DFT results

* In4TeS (Amm2): DFT (r2SCAN) density 6.081 g/cm³, nearest-neighbor distance averaged over all atoms 2.934 angstrom, lattice constant a 6.150 angstrom, b 4.204 angstrom, unit-cell parameter c 13.07 angstrom, avg. distance from Te to its 6 NNs 3.045 angstrom
* Na₂Cu₂BrClI₂ (P3m1, no. 156), m/n superlattice, m = 1, n = 1: DFT (r2SCAN) electron effective mass m* 0.26 m₀
* barium zirconium arsenide (BaZrAs₂) (P6₃/mmc, no. 194): DFT (r2SCAN) heat of formation -1.3 eV per atom
* intermetallic Fe₂Co₄AlGa (P4/mmm, no. 123), m/n superlattice, m = 1, n = 1: TASK net magnetization 1.3 μB per atom
* InSb₂Se, freestanding sheet: rVV10 calculated bandgap energy 0.0 eV
* CaNi₂GeSi (P4/nmm, no. 129): hybrid DFT (HSE06) heat of formation -0.5 eV per atom
* ThSi2-type YSi₂: mBEEF DOS within ~0.4 eV of EF 0.416 states/eV per atom
* intermetallic TaPd (P4/nmm, no. 129): DFT-PBEsol heat of formation -0.4 eV per atom
* rutile NbO2 (P42/mnm): LDA (VWN) DOS within ~0.4 eV of EF 0.469 states/eV per atom
* cobalt iridium silicide (CoIr₂Si₂) (P-3m1, no. 164): MACE-MPA-0 (machine-learned potential) K0 210 GPa
* aluminum gallium nitride (AlGaN₂) (P-4m2, no. 115), m/n superlattice, m = 3, n = 3: DFT-PBEsol static dielectric constant 9
* molybdenum carbide (Mo₄C₃) (R-3m, no. 166): hybrid DFT (HSE06) heat of formation 0.0 eV per atom
* niobium iridium platinum silicide (Nb₂IrPtSi₂) (Pmc2₁, no. 26), m/n superlattice, m = 1, n = 1: hybrid DFT (HSE06) DOS within ~0.4 eV of EF 0.334 states/eV per atom
* lithium samarium telluride (LiSmTe₂) (R-3m, no. 166): DFT-PBEsol heat of formation -1.2 eV per atom
* Ga₂TeS (P6₃mc, no. 186): GLLB-SC hole effective mass (harmonic mean over directions) 0.292 m₀
* ZrHfCrSe (Amm2), 1 + 1 superlattice: DFT (LDA) calculated bandgap energy 0.0 eV
* magnesium chromium molybdenum nitride (Mg₂CrMoN₄) (P-6m2, no. 187), m/n superlattice, m = 1, n = 1: DFT (r2SCAN) density 5.733 g/cm³, nearest-neighbor distance averaged over all atoms 2.080 angstrom, lattice constant a 2.856 angstrom, unit-cell parameter c 10.35 angstrom, avg. distance from Mo to its 6 NNs 2.100 angstrom, avg. distance from Cr to its 6 NNs 2.030 angstrom
* Mo2Ni3Pt3 (R-3m), 2 + 2 superlattice: PBEsol+DMFT calculated bandgap energy 0.0 eV
* NbVC2 (Pmmm), 3 + 3 superlattice: DFT (r2SCAN) atomic volume 10 A^3/atom
* TiSnSe2S2 (Cm), 1 + 1 superlattice: r²SCAN+D3(BJ) calculated bandgap energy 0.0 eV
* zirconium selenide (ZrSe₂) (R3m, no. 160): optB88-vdW K0 36 GPa
* barium strontium copper silicide (BaSrCu₆Si₂) (P2₁/m, no. 11), m/n superlattice, m = 2, n = 2: SevenNet-0 (machine-learned potential) heat of formation -0.2 eV per atom
* yttrium ruthenium zinc carbide (Y₂RuZnC) (P4/mmm, no. 123): hybrid DFT (HSE06) (remark: doubtful: it includes the strain energy of another functional's geometry) heat of formation -0.5 eV per atom
* VCo2Si3 (R3m): DFT (r2SCAN) lattice constant a 3.743 angstrom, unit-cell parameter c 19.07 angstrom, density 5.449 g/cm³, nearest-neighbor distance averaged over all atoms 2.307 angstrom, avg. distance from Co to its 8 NNs 2.323 angstrom